Relaxed structures from a DFT study of interstitial H near the interface of Al2O3 on Ge(001)

They can include metastable forms and reference structures, such as a clean host or a free molecule. Learned potentials proposed many of the starting structures, and made any amorphous part.

A periodic cell (Al52Ge96H5O90, net moment 1 μB), relaxed in r2SCAN:
243
Lattice="11.3521 0 0 0 11.3521 0 0.9681 0.4424 29.8057" pbc="T T T"
O 8.531 8.759 0.071
Ge 5.037 10.59 0.415
Ge 2.077 1.973 0.506
Ge 4.408 4.244 0.473
Ge 7.483 1.436 0.681
Ge 10.603 4.896 0.734
Ge 1.084 6.556 0.814
Ge 7.471 7.458 0.835
Ge 9.885 9.721 0.876
Ge 3.363 0.333 1.875
Ge 5.982 2.949 1.913
Ge 0.308 3.041 1.9
Ge 3.089 5.753 1.952
Ge 5.841 8.817 1.972
Ge 8.858 5.869 2.101
Ge 0.249 8.489 2.075
Ge 8.782 0.083 2.186
Ge 1.769 10.144 3.214
Ge 4.479 7.273 3.328
Ge 10.297 1.574 3.38
Ge 7.347 4.427 3.363
Ge 4.641 1.608 3.494
Ge 1.766 4.317 3.456
Ge 7.343 10.019 3.539
Ge 10.196 7.247 3.623
Ge 3.088 8.697 4.75
Ge 0.372 0.152 4.767
Ge 8.806 2.989 4.768
Ge 5.942 5.87 4.774
Ge 5.989 0.147 4.907
Ge 3.169 2.96 4.901
Ge 0.325 5.761 4.867
Ge 8.78 8.667 4.974
Ge 4.569 4.445 6.249
Ge 10.219 4.374 6.248
Ge 1.712 7.264 6.23
Ge 4.522 10.066 6.237
Ge 10.267 10.129 6.248
Ge 1.74 1.535 6.286
Ge 7.429 1.586 6.264
Ge 7.351 7.216 6.303
Ge 3.146 0.114 7.694
Ge 8.845 0.173 7.679
Ge 0.284 2.969 7.668
Ge 5.982 3.005 7.656
Ge 3.134 5.846 7.651
Ge 8.811 5.796 7.675
Ge 0.283 8.658 7.654
Ge 5.939 8.67 7.679
Ge 4.572 1.567 9.089
Ge 10.241 1.575 9.12
Ge 1.712 4.417 9.075
Ge 7.406 4.386 9.097
Ge 4.536 7.248 9.09
Ge 10.219 7.238 9.098
Ge 1.704 10.059 9.08
Ge 7.396 10.093 9.08
Ge 6.008 0.173 10.522
Ge 3.091 2.946 10.485
Ge 8.805 2.975 10.533
Ge 5.984 5.833 10.461
Ge 11.651 5.824 10.524
Ge 3.1 8.643 10.497
Ge 8.781 8.651 10.507
Ge 11.671 11.496 10.49
Ge 4.551 4.398 11.814
Ge 10.249 4.37 11.94
Ge 7.352 7.227 11.942
Ge 4.521 10.085 11.859
Ge 10.22 10.117 11.872
Ge 1.689 1.537 11.98
Ge 7.425 1.571 12.007
Ge 1.7 7.267 11.977
Ge 5.932 3.059 13.306
Ge 3.167 5.765 13.273
Ge 8.813 5.787 13.314
Ge 5.862 8.661 13.291
Ge 11.615 8.768 13.343
Ge 11.542 2.867 13.426
Ge 3.142 11.445 13.354
Ge 8.927 11.506 13.403
Ge 7.332 10.088 14.607
Ge 4.647 1.487 14.705
Ge 1.773 4.294 14.654
Ge 10.191 7.304 14.679
Ge 7.468 4.32 14.783
Ge 4.482 7.207 14.758
Ge 1.697 10.126 14.89
Ge 10.079 1.663 15.112
Ge 11.724 5.857 15.842
Ge 6.411 0.474 15.989
Ge 6.27 6.056 15.977
Ge 8.556 8.577 16.023
Ge 3.081 2.743 16.098
Ge 2.771 8.322 16.172
Ge 0.575 0.458 16.414
Ge 7.898 2.452 16.384
O 7.473 7.244 16.696
O 1.441 7.041 16.856
H 10.988 5.174 17.009
O 1.751 1.785 17.132
H 5.848 11.46 17.35
O 6.349 3.124 17.388
O 9.113 9.529 17.409
O 3.541 9.114 17.505
H 10.489 10.319 17.622
O 3.531 3.493 17.656
O 5.762 5.836 17.708
O 11.377 10.731 17.925
O 8.682 2.3 18.076
O 6.481 9.137 18.209
Al 5.235 4.21 18.393
Al 6.581 7.315 18.542
Al 1.835 3.115 18.585
Al 0.97 6.717 18.599
Al 4.778 9.167 18.691
O 1.66 5.052 18.832
Al 7.032 2.409 18.995
O 11.402 3.018 18.986
Al 8.288 9.344 19.012
O 5.749 1.291 19.248
O 10.728 6.175 19.339
O 1.272 8.269 19.254
O 8.12 7.548 19.394
Al 9.838 2.213 19.542
Al 11.684 9.682 19.498
O 5.048 7.665 19.575
O 6.604 3.962 19.729
O 4.35 4.755 19.822
O 10.032 9.124 19.857
O 4.452 10.388 19.928
Al 11.202 4.549 20.038
O 7.688 10.651 20.053
O 2.482 2.983 20.237
Al 6.007 11.3 20.231
Al 2.699 4.899 20.349
Al 9.754 7.385 20.337
O 8.086 1.882 20.372
O 10.249 0.673 20.537
O 1.347 10.714 20.647
O 9.762 3.722 20.687
Al 5.616 4.414 21.137
O 2.949 6.549 21.094
Al 3.097 10.471 21.09
O 1.049 4.945 21.299
Al 4.513 7.48 21.268
Al 8.515 11.658 21.371
Al 8.406 3.11 21.63
Al 11.596 0.453 21.656
O 5.642 6.112 21.698
O 11.153 7.363 21.717
O 8.761 6.944 21.823
Al 2.721 2.379 21.887
Al 1.385 6.598 21.931
O 3.441 0.638 22.022
O 3.492 8.98 21.998
O 6.271 11.529 22.001
O 4.558 3.29 22.066
O 6.243 8.503 22.106
O 0.957 1.894 22.325
O 7.255 4.205 22.345
Al 7.058 6.963 22.292
O 8.833 1.658 22.587
O 8.497 10.324 22.683
Al 4.906 0.592 23.072
Al 10.028 7.089 23.062
Al 6.758 9.848 23.127
O 11.274 10.873 23.143
O 2.572 3.241 23.503
O 1.705 6.712 23.591
Al 4.293 3.453 23.822
Al 3.839 9.054 23.76
O 5.103 10.361 23.856
O 7.389 6.433 23.959
Al 9.76 10.239 23.983
Al 0.891 2.692 24.063
Al 7.108 4.576 24.108
O 10.379 5.775 24.232
O 9.996 8.444 24.177
O 4.829 1.821 24.318
Al 8.866 1.827 24.305
O 10.293 2.891 24.436
O 4.438 7.581 24.362
O 5.303 4.766 24.526
O 7.373 2.756 24.578
O 2.582 10.01 24.636
Al 1.044 10.909 24.562
Al 12.127 5.92 24.73
O 7.137 9.109 24.842
O 9.025 11.556 25.002
O 1.315 1.228 25.054
O 0.876 4.236 25.184
Al 9.931 4.398 25.401
Al 4.903 6.34 25.436
Al 7.648 7.458 25.382
O 11.206 10.063 25.577
O 8.153 4.71 25.68
Al 10.72 8.251 25.947
Al 5.176 1.462 26.064
O 12.015 6.974 26.145
O 6.58 11.723 26.184
Al 7.304 3.238 26.341
Al 6.426 9.965 26.285
O 9.051 7.633 26.418
Al 3.241 10.139 26.367
O 3.723 0.57 26.454
O 6.34 6.88 26.47
O 2.769 3.093 26.651
O 3.767 5.876 26.708
Al 8.396 11.669 26.747
Al 2.129 1.438 26.772
O 5.657 2.974 26.823
O 8.518 2.141 26.908
O 4.878 9.588 26.947
Al 0.913 3.836 26.963
O 2.756 8.5 26.956
O 10.453 4.054 27.052
O 1.694 10.965 27.223
Al 2.144 6.829 27.273
O 7.921 9.952 27.331
Al 11.269 10.57 27.447
O 11.938 2.164 27.488
Al 3.468 4.348 27.609
O 9.986 11.738 27.584
O 10.723 8.902 27.657
Al 10.144 2.272 27.772
O 1.778 5.085 27.865
Al 8.993 8.663 27.962
Al 6.408 6.821 28.281
Al 3.886 8.607 28.43
O 6.259 5.183 28.863
O 8.01 7.455 28.905
H 5.56 10.536 28.872
O 2.621 1.366 28.97
O 2.556 7.324 28.971
Al 2.143 11.044 28.997
O 5.256 7.787 29.062
H 10.985 5.079 29.166
O 3.97 3.785 29.344
O 11.778 10.799 29.304
O 9.616 2.609 29.431
O 3.307 9.921 29.441
O 7.338 0.758 29.642

A periodic cell (Al52Ge96H5O90, charge -1), relaxed in r2SCAN:
243
Lattice="11.3521 0 0 0 11.3521 0 0.9681 0.4424 29.8057" pbc="T T T"
O 8.524 8.77 0.086
Ge 5.027 10.571 0.428
Ge 2.077 1.965 0.52
Ge 4.409 4.234 0.479
Ge 7.5 1.417 0.697
Ge 10.598 4.873 0.722
Ge 1.078 6.535 0.807
Ge 7.47 7.459 0.827
Ge 9.89 9.719 0.875
Ge 3.361 0.317 1.893
Ge 5.985 2.931 1.912
Ge 0.299 3.028 1.909
Ge 3.08 5.733 1.954
Ge 5.832 8.794 1.981
Ge 8.852 5.853 2.09
Ge 0.245 8.467 2.067
Ge 8.779 0.056 2.206
Ge 1.762 10.113 3.215
Ge 4.47 7.245 3.332
Ge 10.293 1.548 3.389
Ge 7.345 4.406 3.363
Ge 4.645 1.589 3.5
Ge 1.76 4.296 3.461
Ge 7.337 9.989 3.549
Ge 10.192 7.223 3.617
Ge 0.368 0.12 4.773
Ge 8.804 2.965 4.778
Ge 5.934 5.841 4.778
Ge 3.084 8.67 4.762
Ge 5.983 0.119 4.915
Ge 3.16 2.931 4.903
Ge 0.315 5.734 4.87
Ge 8.771 8.629 4.976
Ge 1.699 7.229 6.239
Ge 4.518 10.034 6.245
Ge 10.256 10.091 6.247
Ge 1.736 1.496 6.286
Ge 7.421 1.554 6.274
Ge 10.217 4.341 6.255
Ge 4.557 4.412 6.252
Ge 7.343 7.18 6.306
Ge 8.839 0.134 7.688
Ge 0.276 2.922 7.669
Ge 5.971 2.975 7.665
Ge 3.125 5.811 7.666
Ge 8.798 5.753 7.675
Ge 0.272 8.628 7.667
Ge 5.931 8.63 7.681
Ge 3.137 11.429 7.699
Ge 4.564 1.523 9.092
Ge 10.229 1.538 9.13
Ge 1.701 4.356 9.076
Ge 7.388 4.359 9.105
Ge 4.525 7.218 9.098
Ge 10.204 7.188 9.095
Ge 1.694 10.028 9.089
Ge 7.386 10.047 9.082
Ge 3.095 2.903 10.505
Ge 8.774 2.931 10.534
Ge 5.972 5.806 10.479
Ge 11.639 5.767 10.513
Ge 3.088 8.607 10.5
Ge 8.773 8.601 10.512
Ge 6 11.48 10.527
Ge 11.663 11.464 10.505
Ge 4.557 4.352 11.83
Ge 10.206 4.332 11.928
Ge 1.686 7.203 11.948
Ge 10.242 10.029 11.863
Ge 4.499 10.063 11.857
Ge 1.716 1.471 12.002
Ge 7.408 1.527 12.024
Ge 7.341 7.192 11.97
Ge 5.893 2.996 13.347
Ge 3.173 5.744 13.258
Ge 5.85 8.662 13.298
Ge 11.662 8.707 13.331
Ge 11.561 2.863 13.382
Ge 8.779 5.728 13.353
Ge 3.093 11.321 13.42
Ge 8.907 11.402 13.365
Ge 1.727 4.319 14.629
Ge 10.167 7.293 14.654
Ge 7.288 10.101 14.655
Ge 4.587 1.437 14.753
Ge 7.4 4.272 14.834
Ge 4.436 7.225 14.751
Ge 10.232 1.454 14.979
Ge 1.444 10.208 14.961
Ge 11.709 5.892 15.869
Ge 6.484 0.605 16.017
Ge 6.243 6.081 15.972
Ge 8.545 8.573 16.019
Ge 2.926 2.707 16.066
Ge 2.687 8.412 16.125
Ge 8.27 2.391 16.177
O 7.491 7.204 16.682
O 1.414 7.084 16.864
Ge 11.599 0.591 16.984
H 11.011 5.155 17.025
O 1.627 1.929 17.19
O 3.57 9.068 17.448
O 9.099 9.521 17.357
H 6.069 0.313 17.456
O 6.149 3.297 17.502
O 3.384 3.621 17.537
O 5.643 5.949 17.679
O 8.67 2.611 17.916
O 0.716 10.563 17.933
H 10.544 1.152 18.003
Al 4.951 4.322 18.18
O 6.455 9.146 18.15
Al 6.581 7.365 18.542
Al 1.809 3.247 18.599
Al 1.029 6.73 18.638
Al 4.764 9.17 18.666
O 1.82 5.15 18.841
Al 7.003 2.508 18.874
O 11.422 3.185 19.03
Al 8.378 9.353 18.973
O 5.804 1.286 19.21
O 10.762 6.197 19.348
O 8.141 7.574 19.376
O 1.387 8.197 19.421
Al 11.807 9.662 19.431
Al 9.893 2.241 19.475
O 5.067 7.7 19.599
O 4.474 4.705 19.804
O 10.115 9.129 19.796
O 4.462 10.404 19.896
O 8.226 1.763 20.092
O 6.919 3.813 20.105
Al 11.134 4.601 20.144
O 7.709 10.592 20.05
O 2.522 3.034 20.23
Al 6.044 11.289 20.19
Al 9.79 7.424 20.332
Al 2.787 4.92 20.376
O 10.336 0.688 20.569
O 9.716 3.73 20.684
O 1.398 10.676 20.708
Al 3.136 10.485 21.084
Al 5.671 4.426 21.179
O 3.05 6.52 21.179
Al 8.606 0.336 21.254
Al 8.159 3.189 21.345
O 1.08 4.989 21.298
Al 4.578 7.521 21.301
Al 11.667 0.425 21.657
O 5.677 6.128 21.692
O 11.168 7.377 21.733
O 8.779 6.983 21.824
Al 2.734 2.409 21.882
Al 1.428 6.646 21.916
O 3.45 0.668 22.02
O 3.537 9.005 22.012
O 6.214 11.479 21.974
O 4.54 3.349 22.077
O 6.247 8.492 22.141
O 0.986 1.894 22.323
Al 7.088 6.949 22.317
O 8.587 1.743 22.433
O 7.275 4.27 22.461
O 8.516 10.37 22.643
Al 4.902 0.604 23.07
Al 10.04 7.111 23.066
Al 6.769 9.897 23.076
O 11.281 10.89 23.16
O 2.566 3.262 23.516
O 1.696 6.741 23.597
Al 4.288 3.49 23.829
Al 3.862 9.082 23.768
O 5.115 10.391 23.897
Al 0.881 2.692 24.037
O 7.394 6.465 24.002
Al 9.745 10.272 23.955
Al 8.806 1.87 24.133
Al 7.121 4.596 24.169
O 10.371 5.797 24.248
O 9.996 8.474 24.182
O 4.827 1.85 24.307
O 10.269 2.882 24.372
O 4.436 7.615 24.405
O 7.36 2.753 24.65
O 5.298 4.789 24.564
O 2.587 10.023 24.646
Al 1.045 10.915 24.564
Al 12.118 5.932 24.724
O 7.157 9.161 24.833
O 9.018 11.633 24.946
O 1.306 1.238 25.058
O 0.84 4.238 25.18
Al 9.939 4.376 25.378
Al 7.65 7.515 25.386
Al 4.916 6.362 25.451
O 11.219 10.073 25.593
O 8.168 4.709 25.723
Al 10.724 8.267 25.945
Al 5.172 1.498 26.049
O 6.575 0.41 26.179
O 12.022 6.982 26.153
Al 6.423 10.008 26.263
O 3.727 0.586 26.448
Al 7.305 3.241 26.389
O 9.052 7.664 26.424
Al 3.257 10.15 26.365
O 6.348 6.92 26.487
O 2.768 3.097 26.632
Al 2.127 1.441 26.748
O 3.789 5.887 26.733
Al 8.402 11.721 26.703
O 5.625 3.011 26.845
Al 0.92 3.833 26.958
O 10.453 4.023 27.044
O 2.773 8.508 26.968
O 4.891 9.616 26.974
O 8.463 2.156 27.065
O 1.707 10.97 27.232
Al 2.157 6.828 27.269
O 7.927 9.996 27.315
Al 11.276 10.579 27.43
O 11.961 2.167 27.518
O 10.005 11.757 27.537
Al 3.5 4.33 27.589
O 10.723 8.918 27.671
Al 10.151 2.272 27.791
O 1.796 5.077 27.861
Al 8.985 8.698 27.946
Al 6.401 6.842 28.287
Al 3.887 8.619 28.44
O 6.267 5.202 28.888
O 8.004 7.485 28.9
H 5.559 10.532 28.876
O 2.644 1.358 28.991
O 2.548 7.328 28.974
Al 2.142 11.046 28.998
O 5.248 7.793 29.091
H 10.985 5.049 29.153
O 11.773 10.818 29.311
O 3.973 3.771 29.362
O 9.688 2.565 29.49
O 3.296 9.919 29.469
O 7.336 0.737 29.691

A periodic cell (Al52Ge96H5O90, charge -1), relaxed in r2SCAN:
243
Lattice="11.3521 0 0 0 11.3521 0 0.9681 0.4424 29.8057" pbc="T T T"
O 8.523 8.758 0.076
Ge 5.02 10.59 0.414
Ge 2.062 1.967 0.518
Ge 4.399 4.242 0.483
Ge 7.478 1.437 0.682
Ge 10.593 4.9 0.725
Ge 1.077 6.557 0.812
Ge 7.461 7.457 0.833
Ge 9.879 9.72 0.875
Ge 3.357 0.335 1.888
Ge 5.978 2.95 1.915
Ge 0.294 3.049 1.902
Ge 3.078 5.754 1.954
Ge 5.829 8.817 1.968
Ge 8.85 5.87 2.101
Ge 0.24 8.487 2.073
Ge 8.773 0.081 2.182
Ge 1.754 10.143 3.215
Ge 4.465 7.275 3.326
Ge 10.282 1.577 3.375
Ge 7.338 4.428 3.366
Ge 4.635 1.613 3.498
Ge 1.755 4.319 3.457
Ge 7.331 10.02 3.533
Ge 10.187 7.248 3.623
Ge 0.36 0.161 4.766
Ge 8.802 2.995 4.775
Ge 5.932 5.876 4.772
Ge 3.082 8.703 4.756
Ge 5.981 0.149 4.906
Ge 3.158 2.963 4.901
Ge 0.314 5.762 4.868
Ge 8.768 8.67 4.968
Ge 4.557 4.45 6.247
Ge 1.695 7.266 6.232
Ge 4.513 10.073 6.239
Ge 10.251 10.135 6.241
Ge 1.725 1.541 6.281
Ge 7.419 1.586 6.264
Ge 10.212 4.38 6.253
Ge 7.338 7.223 6.297
Ge 3.131 0.122 7.686
Ge 8.84 0.182 7.684
Ge 0.277 2.974 7.67
Ge 5.977 3.013 7.654
Ge 8.799 5.809 7.667
Ge 3.126 5.855 7.656
Ge 0.271 8.674 7.655
Ge 5.93 8.675 7.676
Ge 4.556 1.571 9.075
Ge 10.232 1.586 9.122
Ge 1.701 4.421 9.078
Ge 7.402 4.399 9.087
Ge 4.525 7.263 9.09
Ge 10.202 7.252 9.091
Ge 1.69 10.076 9.079
Ge 7.383 10.097 9.078
Ge 5.995 0.185 10.512
Ge 11.676 0.171 10.498
Ge 3.091 2.95 10.486
Ge 8.81 3.008 10.523
Ge 5.977 5.843 10.45
Ge 11.634 5.841 10.513
Ge 3.088 8.662 10.492
Ge 8.78 8.67 10.518
Ge 4.545 4.414 11.805
Ge 10.293 4.351 11.943
Ge 7.341 7.228 11.937
Ge 4.507 10.099 11.858
Ge 10.217 10.144 11.877
Ge 1.661 1.59 11.997
Ge 7.418 1.595 11.97
Ge 1.683 7.288 11.961
Ge 3.141 5.772 13.247
Ge 5.932 3.068 13.287
Ge 8.835 5.788 13.28
Ge 5.845 8.663 13.294
Ge 11.619 8.797 13.347
Ge 3.124 11.471 13.344
Ge 8.874 11.521 13.374
Ge 11.432 2.773 13.51
Ge 1.741 4.289 14.583
Ge 7.306 10.089 14.592
Ge 4.623 1.526 14.689
Ge 4.46 7.184 14.734
Ge 10.178 7.321 14.655
Ge 7.486 4.315 14.756
Ge 1.661 10.185 14.903
Ge 9.875 1.189 15.481
Ge 11.758 5.896 15.799
Ge 6.382 0.502 15.965
Ge 6.264 6.041 15.966
Ge 8.544 8.571 16.013
Ge 3.108 2.85 16.08
Ge 2.783 8.364 16.133
H 9.383 11.242 16.224
Ge 7.913 2.458 16.389
Ge 0.636 0.458 16.627
O 7.454 7.231 16.666
O 1.481 7.077 16.816
H 11.034 5.222 16.982
O 1.829 1.928 17.123
H 5.795 11.452 17.306
O 6.383 3.141 17.392
O 9.148 9.352 17.425
O 3.588 9.101 17.467
O 3.603 3.594 17.63
O 5.776 5.846 17.706
O 8.698 2.347 18.1
O 11.813 10.963 18.128
O 6.494 9.147 18.206
Al 5.251 4.232 18.388
Al 6.61 7.332 18.528
Al 1.86 3.152 18.57
Al 0.985 6.746 18.571
Al 4.794 9.167 18.681
O 1.691 5.086 18.816
Al 7.053 2.419 19
O 11.424 3.051 18.994
Al 8.349 9.339 19.005
O 5.776 1.29 19.247
O 1.283 8.285 19.239
O 10.749 6.192 19.336
O 8.128 7.548 19.422
Al 11.717 9.746 19.409
Al 9.87 2.222 19.542
O 5.068 7.669 19.573
O 6.623 3.968 19.739
O 4.374 4.774 19.832
O 10.069 9.149 19.866
O 4.465 10.385 19.925
Al 11.21 4.57 20.039
O 7.716 10.647 20.051
O 2.507 3.009 20.227
Al 6.031 11.288 20.215
Al 2.717 4.925 20.335
Al 9.788 7.416 20.334
O 8.1 1.881 20.378
O 10.267 0.694 20.56
O 9.779 3.731 20.7
O 1.365 10.675 20.73
Al 5.629 4.423 21.135
O 2.974 6.563 21.104
Al 3.108 10.468 21.09
O 1.07 4.961 21.291
Al 4.54 7.489 21.262
Al 8.552 11.66 21.353
Al 8.418 3.112 21.625
Al 11.623 0.434 21.657
O 5.661 6.117 21.711
O 11.176 7.37 21.731
O 8.787 6.958 21.833
Al 2.735 2.385 21.871
Al 1.407 6.613 21.927
O 3.459 0.648 22.02
O 3.528 8.984 22.007
O 6.271 11.506 21.999
O 4.584 3.289 22.068
O 6.255 8.504 22.118
O 0.976 1.889 22.329
Al 7.083 6.969 22.286
O 7.276 4.207 22.357
O 8.831 1.66 22.592
O 8.507 10.332 22.685
Al 4.916 0.595 23.067
Al 10.049 7.097 23.064
Al 6.767 9.865 23.112
O 11.269 10.89 23.167
O 2.587 3.245 23.5
O 1.723 6.706 23.595
Al 4.309 3.454 23.813
Al 3.859 9.061 23.762
O 5.116 10.373 23.879
O 7.397 6.435 23.963
Al 9.76 10.245 23.98
Al 0.909 2.687 24.053
Al 7.121 4.58 24.11
O 10.389 5.779 24.242
O 10.009 8.45 24.188
O 4.839 1.823 24.32
Al 8.874 1.827 24.301
O 10.302 2.888 24.446
O 4.444 7.595 24.396
O 5.313 4.765 24.534
O 7.381 2.753 24.591
O 2.59 10.011 24.64
Al 1.05 10.909 24.564
Al 12.139 5.918 24.729
O 7.148 9.116 24.844
O 9.03 11.559 25.014
O 1.326 1.228 25.062
O 0.888 4.233 25.186
Al 9.94 4.397 25.402
Al 4.913 6.337 25.441
Al 7.655 7.464 25.379
O 11.225 10.062 25.595
O 8.163 4.709 25.688
Al 10.729 8.252 25.949
Al 5.181 1.466 26.063
O 12.026 6.972 26.149
O 6.584 11.727 26.195
Al 7.309 3.237 26.345
Al 6.428 9.969 26.278
O 9.056 7.633 26.42
Al 3.25 10.138 26.365
O 3.73 0.57 26.461
O 6.351 6.88 26.475
O 2.774 3.088 26.663
O 3.78 5.873 26.72
Al 2.132 1.432 26.77
O 5.659 2.977 26.831
Al 8.399 11.672 26.753
O 8.515 2.143 26.936
Al 0.923 3.832 26.963
O 2.764 8.5 26.964
O 4.885 9.592 26.96
O 10.461 4.052 27.057
O 1.702 10.963 27.233
Al 2.154 6.826 27.273
O 7.921 9.954 27.336
Al 11.273 10.567 27.446
O 11.944 2.161 27.497
Al 3.478 4.341 27.614
O 9.991 11.737 27.593
O 10.724 8.899 27.667
Al 10.149 2.272 27.778
O 1.787 5.081 27.87
Al 8.992 8.661 27.958
Al 6.406 6.82 28.282
Al 3.892 8.609 28.433
O 6.246 5.184 28.872
O 8.011 7.45 28.904
H 5.545 10.552 28.864
O 2.623 1.356 28.985
O 2.561 7.321 28.973
Al 2.145 11.035 29.002
O 5.261 7.789 29.071
H 10.978 5.082 29.156
O 11.78 10.794 29.309
O 9.621 2.608 29.44
O 3.964 3.773 29.362
O 3.308 9.914 29.456
O 7.323 0.761 29.652
